At the v2-sregTM level, a film with its surfaces parallel to the (101) planes of CaCu₄Zn₄ (film thickness ~11 Å, plane indexed on the ordered lattice, Au replacing the outermost Cu atoms) shows a computed E_gap of 0.0 eV.
At the HSE level, Hg₃ZnS₄ in Cm, No. 8 shows a volume per atom of 24 Å³/atom.
According to GGA-PBEsol, a film with its surfaces parallel to the (100) planes of Ta₂Al₃ (approximately 9 Å thick, with Ru on the outermost Al sites) has a work function of 4.2 eV.
According to GGA-PBEsol, the (110) surface of V4Cr5 in I4/mmm (18.3 Å film) has a DOS near E_F (about ±0.2 eV) of 0.841 states/eV per atom.
According to LDA, Sn₂SiGeN₄ in Cm, No. 8 (remark: doubtful: it includes the strain energy of another functional's geometry) has an E_form of -0.4 eV atom⁻¹.
At the r²SCAN level, indium incorporated on the zinc sublattice (InZn) in Zn₃Ga₂Se₆ in R3, No. 146 (1 out of 9) shows a unit-cell edge length a of 6.926 Å, a lattice parameter c of 19.59 Å, a mean distance between the dopant and its 4 nearest neighbours of 2.708 Å and an atomic volume change ΔΩ/Ω_0 of 2.569 %.
At the PET-OMat-S (machine-learned potential) level, a neutral S-on-Te antisite (next to 4 Cd) in Cd3Zn2S2Te3 in Cm (30-atom cell, from the pure elements) shows a formation energy E_f of -0.8 eV.
According to GGA-PBEsol, CaPd₂P₂ in P2/m, No. 10 has a DOS near E_F (about ±0.4 eV) of 0.374 states/eV per atom.
According to r²SCAN, RhPt₈ in I4/mmm, No. 139 has a computed E_gap of 0.0 eV.
According to rev-vdW-DF2, LaLuO2Bi2S4 in Imma has an E_form of -1.9 eV atom⁻¹.
At the r2SCAN+D3(BJ)-ATM level, a neutral Sb vacancy (8-fold site) in RbMg4Sb3 in R-3m (32-atom cell) shows a computed E_gap (HOMO-LUMO) of 0.000 eV.
At the r²SCAN level, Mg₂Y₂Cu(100) in Ibam, No. 72 (12.7 Å thick) shows a work function of 2.9 eV.
At the HSEsol+SOC level, MgTiIrGa(110) in F-43m, No. 216 (15.3 Å thick) shows a computed E_gap of 0.0 eV.
According to B1WC, a neutral vacant chlorine site (VCl) in Rb₂LiCoCl₆ in P-3m1, No. 164 (calculated in a cell of 30 atoms) (remark: doubtful) has a computed widest DOS gap near the Fermi level E_F of 0.903 eV.
According to vdW-DF-C09, Nb₃Se₄(0001) in P6₃/m, No. 176 (8.6 Å thick) (remark: doubtful: it includes the strain energy of another functional's geometry) has a surface energy of 1.4 J/m2.
At the GGA-PBEsol level, Ta₂Nb₉(001) in C2/m, No. 12 (6.2 Å thick) shows a computed E_gap of 0.0 eV.